Calculated properties

La-123 (Cu3LaBa2O7), (001) biaxial strain, ε = +1% by r2SCAN meta-GGA → mean density of states in a window of roughly ±0.4 eV centred on EF 0.365 states/eV per atom, average of the two in-plane principal stresses (tension taken as positive) 2.629 GPa
hexagonal Na3P by PET-OMat-S (machine-learned potential) (remark: without LO-TO splitting) → highest optical phonon frequency at Γ 226 1/cm